Calculated properties

| Compound | Symmetry | Case | Theory | Remark | Result |
|---|---|---|---|---|---|
| N-phase sodium metaniobate | - | at 600 K | DFT (r2SCAN) | - | lattice thermal conductivity 2.3 W m⁻¹ K⁻¹; κ$_{lat}$ without phonon-isotope scattering 2.3 W m⁻¹ K⁻¹; κ$_L$ at 100 nm grain size 2.2 W m⁻¹ K⁻¹; lattice contribution to the thermal diffusivity 0.71 mm²/s; volumetric heat capacity at constant volume 3.23 MJ/(m³ K); C$_v$-weighted anharmonic phonon linewidth as % of frequency 7.7 |
| S$_8$V$_9$ | P1 | - | DFT (r2SCAN) | - | DOS-weighted average phonon frequency ω$_{av}$ 249 cm⁻¹; Debye characteristic temperature from the first moment of the phonon spectrum 479 K; largest phonon band gap 12 cm⁻¹; zero-point vibrational energy (ZPVE) 46.4 meV atom⁻¹; specific heat at constant volume at 298 K 0.521 J/(g K) |
| cadmium germanium diphosphide chalcopyrite | - | - | DFT (r2SCAN) | - | hole Fröhlich mass 0.27 m_e; electron Fröhlich mass 0.10 m_e |
| Li3TaO4 | C2/m | - | DFT (r2SCAN) | - | specific heat at constant volume at 298 K 0.563 J/(g K) |
| LaMo3(BO3)4 | R32 | - | r2SCAN+U and HSE06 | signs depend on the cell's orientation | piezoelectric coefficient d$_{11}$ 11.7 pC/N; piezoelectric coefficient d$_{14}$ -28.3 pC/N |
| Ba$_3$Lu$_4$O$_9$ | R3 | - | DFT (r2SCAN) | signs depend on the cell's orientation | piezoelectric coefficient d$_{11}$ -2.1 pC/N; piezoelectric coefficient d$_{14}$ 2.2 pC/N; piezoelectric coefficient d$_{15}$ 1.1 pC/N; piezoelectric coefficient d$_{22}$ -0.1 pC/N; piezoelectric coefficient d$_{31}$ 0.2 pC/N; piezoelectric coefficient d$_{33}$ 2.3 pC/N |
| CuInSiS4 | I-4 | at 600 K | DFT (r2SCAN) | - | ω at 50% κ$_{ph}$ accumulation (100 nm grains) 47 cm⁻¹; ω at 90% κ$_{ph}$ accumulation (100 nm grains) 68 cm⁻¹ |
| Na2PdSe2 | Cmc21 | at 300 K | DFT (r2SCAN) | - | force from third-order IFCs as % of that from second-order IFCs at classical thermal displacements 24; percentage of the inverse lifetime of heat-carrying phonons due to four-phonon collisions 16; percent of lattice heat conduction due to interband phonon tunneling 10 |
| F$_6$MgNiSr | P$\bar{3}$1c | - | r2SCAN+U | - | nearest-neighbour bond length d(Mg–F) 1.98 angstrom; nearest-neighbour bond length d(Ni–F) 2.01 angstrom; nearest-neighbour bond length d(Sr–F) 2.44 angstrom |
| CoLu$_2$O$_{14}$S$_2$Te$_2$ | P$\bar{1}$ | - | r2SCAN+U | without LO-TO splitting | highest Γ-point phonon frequency 1151 cm⁻¹ |
| Ba$_2$InLuSe$_5$ | Cmc2$_1$ | - | r2SCAN+rVV10 and r2SCAN | signs depend on the cell's orientation | piezoelectric coefficient d$_{15}$ 1.3 pC/N; piezoelectric coefficient d$_{24}$ 5.3 pC/N; piezoelectric coefficient d$_{31}$ -1.1 pC/N; piezoelectric coefficient d$_{32}$ 5.3 pC/N; piezoelectric coefficient d$_{33}$ -0.3 pC/N |
| KCu3Se2 | C2/m | - | HSE06 + spin-orbit coupling | - | intrinsic electron or hole concentration at 600 K 2.1e+15 per cm³; intrinsic electron or hole concentration at 900 K 1.1e+17 per cm³ |
| vanadium hemicarbide (V$_2$C) | Pbcn | - | DFT (r2SCAN) | - | ħω_p,a 2.6 eV; Drude plasma frequency along b 2.1 eV; ω$_p$ (E ∥ c) 2.8 eV |
| beryllium telluride (BeTe) | R$\bar{3}$m | - | r2SCAN+rVV10 | - | one-dimensional r.m.s. amplitude of vibration of beryllium atoms at 298 K 0.128 angstrom; one-dimensional r.m.s. amplitude of vibration of tellurium atoms at 298 K 0.113 angstrom |
| BaNaO$_7$ScSi$_2$ | P2$_1$/m | mobile holes (h⁺) | HSE06 + spin-orbit coupling | - | peak τ-scaled power factor σS²/τ at 300 K 12 ×10¹⁰ W/(m K² s); peak τ-scaled power factor σS²/τ at 600 K 20 ×10¹⁰ W/(m K² s); peak τ-scaled power factor σS²/τ at 900 K 23 ×10¹⁰ W/(m K² s) |
| Er2S3 | Pnma | at 600 K | DFT (r2SCAN) | - | force from third-order IFCs as % of that from second-order IFCs at classical thermal displacements 21; percentage of the inverse lifetime of heat-carrying phonons due to four-phonon collisions 10; percent of lattice heat conduction due to interband phonon tunneling 16 |
| caesium magnesium phosphate (CsMgPO$_4$) | P2$_1$/c | - | hybrid DFT (HSE06) | - | optical dielectric constant 2.35; optical refractive index 1.53; optical anisotropy Δn 0.003; sub-bandgap reflectance 0.044; electronic polarizability α$_e$ 8.85 Å³ per formula unit |
| dysprosium oxide fluoride (DyOF) | R$\bar{3}$m | mobile holes (h⁺) | hybrid DFT (HSE06) | - | thermopower S with 1e+18 carriers/cm³ at 600 K 777 uV/K; thermopower S with 1e+19 carriers/cm³ at 600 K 578 uV/K; thermopower S with 1e+20 carriers/cm³ at 600 K 380 uV/K; thermopower S with 1e+21 carriers/cm³ at 600 K 182 uV/K |
| La2EuS4 | I-42d | - | DFT (r2SCAN) | - | 298 K rms displacement ⟨u_c²⟩^(1/2) of lanthanum atoms 0.081 angstrom; √⟨u_⊥c²⟩ of La at 298 K 0.087 angstrom; 298 K rms displacement ⟨u_c²⟩^(1/2) of europium atoms 0.100 angstrom; √⟨u_⊥c²⟩ of Eu at 298 K 0.088 angstrom; 298 K rms displacement ⟨u_c²⟩^(1/2) of sulfur atoms 0.090 angstrom; √⟨u_⊥c²⟩ of S at 298 K 0.091 angstrom |
| dysprosium orthoaluminate (DyAlO$_3$) | Pnma | at 600 K | DFT (r2SCAN) | - | ω at 50% κ$_{ph}$ accumulation (100 nm grains) 84 cm⁻¹; ω at 90% κ$_{ph}$ accumulation (100 nm grains) 484 cm⁻¹ |
| CoO$_4$Sb$_2$ | P4$_2$/m | - | r2SCAN+U and PBEsol+U | - | static dielectric constant κ 10 |
| Cu$_3$O$_6$Sc | Cmmm | - | DFT (r2SCAN) | - | one-dimensional r.m.s. amplitude of vibration of copper atoms at 0 K 0.036 angstrom; one-dimensional r.m.s. amplitude of vibration of scandium atoms at 0 K 0.049 angstrom; one-dimensional r.m.s. amplitude of vibration of oxygen atoms at 0 K 0.053 angstrom |
| Ba$_3$O$_7$Sr$_4$ | Immm | - | hybrid DFT (HSE06) | - | optical dielectric constant 3.51; optical refractive index 1.87; optical anisotropy Δn 0.007; sub-bandgap reflectance 0.092; electronic polarizability α$_e$ 28.9 Å³ per formula unit |
| LaMg2Pd | Cmcm | - | DFT (r2SCAN) | - | ħω_p,a 4.1 eV; Drude plasma frequency along b 2.1 eV; ω$_p$ (E ∥ c) 3.1 eV |